Ba$_{4}$Bi$_{2}$CaN$_{2}$Sr (space group #65) / r2SCAN / G$_{VRH}$: 31.15 GPa / VRH-averaged elastic modulus E: 75.07 GPa / Poisson's ratio (Voigt–Reuss–Hill average): 0.205 / polycrystalline longitudinal sound velocity: 3.771 km/s / shear sound speed (polycrystalline): 2.297 km/s / Debye temperature derived from elastic moduli: 239.0 K
CdLa$_{2}$MnO$_{6}$ (space group #148) / MACE-MPA-0 (machine-learned potential) / G$_{VRH}$: 22.34 GPa / VRH-averaged elastic modulus E: 63.34 GPa / elastic constant C$_{11}$: 208.9 GPa / elastic constant C$_{12}$: 116.2 GPa / elastic constant C$_{13}$: 77.91 GPa / elastic constant C$_{33}$: 201.8 GPa
CaO$_{8}$Rb$_{2}$Se$_{2}$ (space group #166), with the lattice vectors of Rb$_{2}$PbSe$_{2}$O$_{8}$ / r2SCAN / G$_{VRH}$: 17.50 GPa / VRH-averaged elastic modulus E: 44.82 GPa / elastic constant C$_{11}$: 60.09 GPa / elastic constant C$_{12}$: 29.10 GPa / elastic constant C$_{13}$: 16.29 GPa
CeCo₂Al₃ (space group P6/mmm) / SevenNet-0 (machine-learned potential) / G$_{VRH}$: 44.80 GPa / VRH-averaged elastic modulus E: 119.2 GPa / elastic constant C$_{11}$: 160.9 GPa / elastic constant C$_{12}$: 88.40 GPa / elastic constant C$_{13}$: 92.87 GPa / elastic constant C$_{33}$: 190.6 GPa
SnSeO (space group P31) / PET-MAD-S 1.6 (machine-learned potential) / G$_{VRH}$: 12.05 GPa / VRH-averaged elastic modulus E: 30.72 GPa / elastic constant C$_{11}$: 31.37 GPa / elastic constant C$_{12}$: 15.76 GPa / elastic constant C$_{13}$: 15.44 GPa / elastic constant C$_{33}$: 53.78 GPa
AsOF (space group P21/c) / SevenNet-0+D3(BJ) (machine-learned potential) / G$_{VRH}$: 9.03 GPa / VRH-averaged elastic modulus E: 22.73 GPa / ΔE (vs. P21 phase): -17.91 meV atom⁻¹ / Poisson's ratio (Voigt–Reuss–Hill average): 0.259
Pt$_{4}$W (space group #87) / EAM (force field) / G$_{VRH}$: 37.45 GPa / VRH-averaged elastic modulus E: 106.4 GPa / elastic constant C$_{11}$: 265.3 GPa / elastic constant C$_{12}$: 198.9 GPa / elastic constant C$_{13}$: 206.8 GPa / elastic constant C$_{33}$: 245.5 GPa
Ag$_{3}$Bi$_{2}$Na$_{3}$ (space group #166) / MACE-MPA-0 (machine-learned potential) / G$_{VRH}$: 11.32 GPa / VRH-averaged elastic modulus E: 29.57 GPa / elastic constant C$_{11}$: 42.30 GPa / elastic constant C$_{12}$: 15.72 GPa / elastic constant C$_{13}$: 15.82 GPa / elastic constant C$_{33}$: 49.71 GPa
Al2IrCrO8 (space group Cmmm) / PET-OMat-S (machine-learned potential) / G$_{VRH}$: 107.7 GPa / VRH-averaged elastic modulus E: 275.2 GPa / Poisson's ratio (Voigt–Reuss–Hill average): 0.278 / polycrystalline longitudinal sound velocity: 7.652 km/s / shear sound speed (polycrystalline): 4.244 km/s / Debye temperature derived from elastic moduli: 656.3 K
LiSe$_{2}$Tm (space group #166) / SevenNet-l3i5 (machine-learned potential) / G$_{VRH}$: 19.58 GPa / VRH-averaged elastic modulus E: 50.43 GPa / elastic constant C$_{11}$: 85.03 GPa / elastic constant C$_{12}$: 27.66 GPa / elastic constant C$_{13}$: 19.75 GPa / elastic constant C$_{33}$: 59.26 GPa
AuSc$_{4}$Zr (space group #123) / PET-OMat-S (machine-learned potential) / G$_{VRH}$: 26.73 GPa / VRH-averaged elastic modulus E: 70.75 GPa / elastic constant C$_{11}$: 103.5 GPa / elastic constant C$_{12}$: 42.06 GPa / elastic constant C$_{13}$: 57.85 GPa / elastic constant C$_{33}$: 80.37 GPa
KAgHgS2 (space group C2/m) / SevenNet-l3i5 (machine-learned potential) / G$_{VRH}$: 6.05 GPa / VRH-averaged elastic modulus E: 16.66 GPa / Poisson's ratio (Voigt–Reuss–Hill average): 0.378 / polycrystalline longitudinal sound velocity: 2.534 km/s / shear sound speed (polycrystalline): 1.123 km/s / Debye temperature derived from elastic moduli: 123.5 K
CoMn$_{2}$Ni$_{4}$ (space group #44) / MACE-MPA-0 (machine-learned potential) / G$_{VRH}$: 79.73 GPa / VRH-averaged elastic modulus E: 201.0 GPa / Poisson's ratio (Voigt–Reuss–Hill average): 0.260 / polycrystalline longitudinal sound velocity: 5.423 km/s / shear sound speed (polycrystalline): 3.087 km/s / Debye temperature derived from elastic moduli: 453.3 K
Mn4Fe2PbSi (space group P-4m2) / SevenNet-l3i5 (machine-learned potential) (remark: doubtful: it relaxed to a cell whose proportions differ from the given one's by over 8%) / G$_{VRH}$: 53.63 GPa / VRH-averaged elastic modulus E: 144.0 GPa / elastic constant C$_{11}$: 224.5 GPa / elastic constant C$_{12}$: 114.9 GPa / elastic constant C$_{13}$: 129.8 GPa / elastic constant C$_{33}$: 176.5 GPa
Co (space group R-3m) / EAM (force field) / G$_{VRH}$: 64.60 GPa / VRH-averaged elastic modulus E: 173.6 GPa / elastic constant C$_{11}$: 267.5 GPa / elastic constant C$_{12}$: 154.8 GPa / elastic constant C$_{13}$: 119.4 GPa / elastic constant C$_{33}$: 344.2 GPa [experiment: Co (P63/mmc): shear modulus = 79.3 GPa, Young's modulus = 210 GPa (298 K)]
SrNbNO2 (space group P4/mmm) / r2SCAN / G$_{VRH}$: 124.6 GPa / VRH-averaged elastic modulus E: 308.9 GPa / ΔE (vs. Ima2 phase): 81.99 meV atom⁻¹ / Poisson's ratio (Voigt–Reuss–Hill average): 0.240 / polycrystalline longitudinal sound velocity: 8.002 km/s